{"compound": "polar orthorhombic (space group No. 29, Pca2_1) ZrO₂ containing Mo on 6.25% of cation sites and compensating cation-site vacancies on 3.12% of cation sites", "system": "σ = 0, single SQS configuration, Zr₂₉Mo₂O₆₄", "method": "LDA", "remark": "not checked against measurements", "lattice constant a [Å]": 5.214, "lattice constant b [Å]": 4.992, "lattice constant c [Å]": 5.014}
{"compound": "hexagonal CW", "method": "r²SCAN", "lattice constant a [Å]": 2.913, "lattice constant c [Å]": 2.836, "expt.": "a = 2.9, c = 2.828 Å (CW type)"}
{"compound": "h-BN-like ZnO with 4.17% Cd substitution on the cation sublattice, layers constrained to be planar", "system": "σ = 0, single SQS configuration, Zn₄₆Cd₂O₄₈", "method": "r2SCAN+rVV10", "remark": "not checked against measurements", "lattice constant a [Å]": 3.429, "lattice constant c [Å]": 4.464}
{"compound": "ZrO₂ (polar orthorhombic, No. 29) doped with Sc on 6.25% of cation sites and F on 3.12% of anion sites", "system": "σ = 0, single SQS configuration, Zr₃₀Sc₂O₆₂F₂", "method": "HSE", "remark": "not checked against measurements", "lattice constant a [Å]": 5.266, "lattice constant b [Å]": 5.055, "lattice constant c [Å]": 5.088}
{"compound": "Zn+Ti co-substituted Al₀.₆₇Sc₀.₃₃N in the zinc blende structure (cation site fractions: Zn 4.17%, Ti 4.17%)", "system": "σ = 0, single SQS configuration, Al₂₈Sc₁₆Ti₂Zn₂N₄₈", "method": "r²SCAN", "remark": "not checked against measurements", "lattice constant a [Å]": 4.555}
{"compound": "wz-AlN with a cation-site In concentration of 16.7%", "system": "(0001) film, -1% biaxial strain, one Al₄₀In₈N₄₈ SQS", "method": "GGA-PBEsol", "remark": "not checked against measurements", "lattice constant a [Å]": 3.147, "lattice constant c [Å]": 5.143}
{"compound": "AlN (wurtzite), Ca content 12.5% and Hf content 12.5% of cation sites", "system": "σ = 0, single SQS configuration, Al₃₆Ca₆Hf₆N₄₈", "method": "HSE", "remark": "not checked against measurements", "lattice constant a [Å]": 3.261, "lattice constant c [Å]": 5.075}
{"compound": "In-substituted Al₀.₇₅Sc₀.₂₅N in the rocksalt structure (In cation-site fraction 2.08%)", "system": "σ = 0, single SQS configuration, Al₃₅Sc₁₂InN₄₈", "method": "r²SCAN", "remark": "not checked against measurements", "lattice constant a [Å]": 4.191}
{"compound": "zincblende AlN containing compensating cation vacancies (4.17% of cation sites) and nitrogen vacancies (4.17% of nitrogen sites)", "system": "Al₄₆N₄₆ periodic cell, no epitaxial constraint, relaxed lattice", "method": "GGA-PBEsol", "lattice constant a [Å]": 4.393}
{"compound": "Hf₀.₅Zr₀.₅O₂ in the polar orthorhombic Pca2_1 structure with Y replacing 6.25% and Ge replacing 3.12% of the cations, charge-balanced by vacancies on 1.56% of the O sites", "system": "σ = 0, single SQS configuration, Zr₁₅Hf₁₄Y₂GeO₆₃", "method": "GGA-PBEsol", "remark": "not checked against measurements", "lattice constant a [Å]": 5.243, "lattice constant b [Å]": 5.051, "lattice constant c [Å]": 5.080}
{"compound": "anatase-type TiO₂ containing 1 oxygen vacancy and 1 Ti-site Be for every 16 formula units", "system": "stress-free P1 structure, lowest-energy arrangement identified, parent anatase axes, a ≤ b", "method": "r2SCAN+rVV10", "remark": "not checked against measurements", "lattice constant a [Å]": 3.770, "lattice constant b [Å]": 3.777, "lattice constant c [Å]": 9.578, "volume per formula unit [Å³]": 34.10, "largest deviation of a cell angle from 90° [degrees]": 0.5}
{"compound": "wz-BeO with a cation-site Zn concentration of 4.17%", "system": "σ = 0, single SQS configuration, Be₄₆Zn₂O₄₈", "method": "GGA-PBEsol", "remark": "not checked against measurements", "lattice constant a [Å]": 2.715, "lattice constant c [Å]": 4.410}
{"compound": "rutile-structured TiO₂ with Ti-site Hf substitution (2 in 8 f.u.)", "system": "single SQS, zero stress, space group P1, ideal rutile axes with a ≤ b", "method": "GGA-PBEsol", "remark": "not checked against measurements", "lattice constant a [Å]": 4.664, "lattice constant b [Å]": 4.668, "lattice constant c [Å]": 3.009, "volume per formula unit [Å³]": 32.76, "largest deviation of a cell angle from 90° [degrees]": 0.2}
{"compound": "cubic rocksalt (B1) GaN with zinc and hafnium substituting 4.17% and 4.17% of the cations, respectively", "system": "σ = 0, single SQS configuration, Ga₄₄Zn₂Hf₂N₄₈", "method": "GGA-PBEsol", "remark": "not checked against measurements", "lattice constant a [Å]": 4.243}
{"compound": "IrZr", "space_group": "Cmcm", "method": "RPBE", "lattice constant a [Å]": 3.4452, "lattice constant b [Å]": 19.8764, "lattice constant c [Å]": 4.3951}
{"compound": "AlN in the flat-layer P6_3/mmc-type hexagonal structure (planarity imposed), with Ca on 16.7% and Ti on 16.7% of cation sites", "system": "σ = 0, single SQS configuration, Al₃₂Ca₈Ti₈N₄₈", "method": "LDA", "remark": "not checked against measurements", "lattice constant a [Å]": 3.410, "lattice constant c [Å]": 4.255}
{"compound": "zincblende ZnO with 4.17% Sc and 2.08% charge-compensating vacancies on the cation sublattice", "system": "σ = 0, single SQS configuration, Zn₄₅Sc₂O₄₈", "method": "r2SCAN+rVV10", "lattice constant a [Å]": 4.551}
{"compound": "h-BN-like Al₀.₆₇Sc₀.₃₃N with 16.7% B substitution on the cation sublattice, layers constrained to be planar", "system": "epitaxially strained to the (0001) plane of the wurtzite phase at +2% biaxial strain, single Al₂₄Sc₁₆B₈N₄₈ SQS", "method": "r2SCAN+rVV10", "remark": "not checked against measurements", "lattice constant a [Å]": 3.282, "lattice constant c [Å]": 4.627}
{"compound": "rock salt AlN with Mg on 4.17% of the cation sites and V on 2.08% of the cation sites", "system": "stress-free, one quasi-random Al45Mg2VN48 cell", "method": "LDA", "remark": "not checked against measurements", "lattice constant a [Å]": 4.024}
{"compound": "AlN (wurtzite), In content 8.33% and Y content 8.33% of cation sites", "system": "σ = 0, single SQS configuration, Al₄₀In₄Y₄N₄₈", "method": "r2SCAN+rVV10", "remark": "not checked against measurements", "lattice constant a [Å]": 3.197, "lattice constant c [Å]": 5.091}
{"compound": "perovskite CaTiO₃ with 1 Al and 1 Nb both substituting for Ti per 8 formula units", "system": "lowest-energy config. found, stress = 0, SG P1̄, pseudocubic a ≤ b ≤ c", "method": "r2SCAN+rVV10", "remark": "not checked against measurements", "lattice constant a [Å]": 3.803, "lattice constant b [Å]": 3.807, "lattice constant c [Å]": 3.810, "volume per formula unit [Å³]": 55.16, "mean bond angle at the anions that join octahedra [degrees]": 155.0, "largest deviation of a cell angle from 90° [degrees]": 0.7}
{"compound": "La-substituted AlN in the zinc blende structure, with a La cation site fraction of 4.17%", "system": "σ = 0, single SQS configuration, Al₄₆La₂N₄₈", "method": "LDA", "remark": "not checked against measurements", "lattice constant a [Å]": 4.389}
{"compound": "polar Pca2₁ phase of ZrO₂ with 12.5 cat.% Te", "system": "σ = 0, single SQS configuration, Zr₂₈Te₄O₆₄", "method": "r2SCAN+rVV10", "remark": "not checked against measurements", "lattice constant a [Å]": 5.326, "lattice constant b [Å]": 5.089, "lattice constant c [Å]": 5.094}
{"compound": "ZnO (wurtzite), Na content 8.33% and In content 8.33% of cation sites", "system": "σ = 0, single SQS configuration, Zn₄₀Na₄In₄O₄₈", "method": "HSE", "remark": "not checked against measurements", "lattice constant a [Å]": 3.310, "lattice constant c [Å]": 5.255}